Calculated properties

r2SCAN with spin–orbit coupling gives RbNaThBr6 (space group P-31c, No. 163) a valence-band spin splitting of 0.00 meV, a valence-band linear Rashba/Dresselhaus spin-splitting coefficient of 0.00 eV Å, a conduction-band spin splitting of 0.00 meV and a conduction band spin splitting parameter αc of 0.00 eV Å. hybrid DFT (HSE06) predicts that La2AuAs2O (space group C2/m) has a calculated bandgap energy of 0.25 eV. r2SCAN+rVV10 predicts that CaLa5S6 (space group C2/m, No. 12) has an Im ε_inter at ħω = 0.5 eV of 46, an Im ε_inter at ħω = 0.75 eV of 10, an Im ε_inter at ħω = 1 eV of 4.2, an Im ε_inter at ħω = 1.25 eV of 2.4, an Im ε_inter at ħω = 1.5 eV of 1.7 and an Im ε_inter at ħω = 2 eV of 1.5. DFT (r2SCAN) predicts that ZrRuIrSn (space group I-4m2, No. 119) has an incompressibility of 211 GPa. DFT (r2SCAN) predicts that La8CoRuPd2 (space group P2/m) has a density of electronic states at εF of 1.05 per eV per atom. DFT (r2SCAN) predicts that Na3Ag(NO3)4 (space group R32, No. 155) has an average Bader volume of Na of 8.4 Å^3, an average Bader volume of Ag of 20.1 Å^3, an average Bader volume of N of 5.9 Å^3 and an average Bader volume of O of 15.4 Å^3. DFT (r2SCAN) predicts that MnPt2Sn4 (space group R-3m) has a Fermi-level DOS including spin-orbit effects of 0.24 per eV per atom. DFT (r2SCAN) gives Pd2Pt3Cu (space group P-3m1, No. 164) a m(Pd) of 0.31 μ_B and a m(Cu) of 0.05 μ_B. r2SCAN+U predicts that Y2VO5 (space group C2/c) has an average Bader volume of Y of 12.7 Å^3, an average Bader volume of V of 8.6 Å^3 and an average Bader volume of O of 15.7 Å^3. hybrid DFT (HSE06) gives K2NaInI4 (space group P2/m, No. 10) a calculated bandgap energy of 3.41 eV. DFT (r2SCAN) predicts that Mg3Pt2Zn2 (space group C2/m, No. 12) (remark: elastically unstable) has a ρ of 8.99 g/cm³. DFT (r2SCAN) predicts that Y3Cu2Al7 (space group R-3m) has a Drude plasma frequency of 3.77 eV, a Fermi velocity vF (rms) of 5.03 ×10⁵ m/s, a bulk resistivity × electron mean free path of 18.9 ×10⁻¹⁶ Ω m², a smallest principal plasma frequency of 3.38 eV, a maximum plasma energy ħω_p of 3.95 eV and a ρλ product along the best axis of 17.1 ×10⁻¹⁶ Ω m². DFT (r2SCAN) gives Sc2Zr3Zn2 (space group R3m, No. 160) a G of 43.7 GPa, an E-modulus of 112 GPa, a Poisson ratio (ν) of 0.28, a ρ of 5.66 g/cm³, a bulk modulus under hydrostatic loading of 85.2 GPa and an AU of 0.98. DFT (r2SCAN) predicts that La10Si17 (space group Imm2, No. 44) has a Drude plasma frequency of 1.83 eV, a Fermi velocity vF (rms) of 3.02 ×10⁵ m/s, a bulk resistivity × electron mean free path of 48.3 ×10⁻¹⁶ Ω m², a smallest principal plasma frequency of 1.25 eV, a maximum plasma energy ħω_p of 2.29 eV and a ρλ product along the best axis of 33.0 ×10⁻¹⁶ Ω m². r2SCAN+rVV10 gives La3AgGeTe7 (space group P6_3, No. 173) a Vzz at the Ag nucleus of 14.5 ×10²¹ V/m², an Ag quadrupolar asymmetry parameter ηQ of 0.00, a Vzz at the La nucleus of -5.09 ×10²¹ V/m², a La quadrupolar asymmetry parameter ηQ of 0.89, a magnitude of the La quadrupole coupling constant of 25.3 MHz and a La NQR frequency ν_NQR (highest line) of 4.96 MHz. r2SCAN+U predicts that NiTeO4 (space group P2_1/c, No. 14) has a K/μ of 1.76, a longitudinal acoustic velocity of 6.77 km/s, a transverse elastic wave velocity vt of 3.85 km/s, an average speed of sound of 4.28 km/s, a Debye temperature θD of 573 K and a minimum lattice thermal conductivity κ_min of 1.6 W m-1 K-1. r2SCAN+rVV10 shifted to the HSE06 gap gives K3Al2Sb3 (space group Cmcm, No. 63) a refractive index in the long-wavelength limit of 2.87, an electronic contribution to the dielectric constant of 8.22, a real part of the complex refractive index at 589 nm of 3.34, a long-wavelength birefringence of 0.578, a birefringence (λ = 589 nm) of 0.609 and a direct absorption edge (α = 1 μm⁻¹) of 1.13 eV. r2SCAN+U gives InSnMoO6 (space group P4_2nm, No. 102) a Vzz at the Mo nucleus of 8.18 ×10²¹ V/m², a Mo quadrupolar asymmetry parameter ηQ of 0.82, a magnitude of the Mo quadrupole coupling constant of 4.35 MHz and a Mo NQR frequency ν_NQR (highest line) of 1.18 MHz. DFT (r2SCAN) gives NaGdCr2O8 (space group I-4m2, No. 119) an electron effective mass of 1.20 m0. hybrid DFT (HSE06) predicts that Rb3UNp3Se8 (space group R-3m, No. 166) has a calculated bandgap energy of 1.72 eV. DFT (r2SCAN) gives BaCaAg2In2 (space group P-3m1, No. 164) a magnitude of the Ca quadrupole coupling constant of 1.34 MHz, a Ca NQR frequency ν_NQR (highest line) of 0.287 MHz, a Vzz at the Ag nucleus of 6.08 ×10²¹ V/m², an Ag quadrupolar asymmetry parameter ηQ of 0.00, a Vzz at the In nucleus of 13.2 ×10²¹ V/m² and an In quadrupolar asymmetry parameter ηQ of 0.00. r2SCAN shifted to the HSE06 gap predicts that SrCe2Se2F4 (space group I4/mmm, No. 139) has a calculated E_onset − Eg of 0.01 eV, a direct absorption edge (α = 10 μm⁻¹) of 3.78 eV, a direct absorption coefficient at 589 nm of 0.00 per μm and an ideal solar cell efficiency η (thickness L = 0.5 μm, direct absorption) of 15.8 %. r2SCAN+rVV10 shifted to the HSE06 gap gives Tl2SrNpBr8 (space group P2/m) a refractive index in the long-wavelength limit of 1.94, an electronic contribution to the dielectric constant of 3.78, a real part of the complex refractive index at 589 nm of 2.18, a long-wavelength birefringence of 0.118, a birefringence (λ = 589 nm) of 0.361 and a direct absorption edge (α = 1 μm⁻¹) of 2.13 eV. r2SCAN+rVV10 predicts that C17H16BrNO3S (space group P-1, No. 2) has a Bader partial charge averaged over C sites of 0.07 e, a Bader partial charge averaged over H sites of 0.06 e, a Bader partial charge averaged over O sites of -1.29 e, a Bader partial charge averaged over N sites of -1.43 e, a Bader partial charge averaged over S sites of 3.17 e and a Bader partial charge averaged over Br sites of -0.09 e.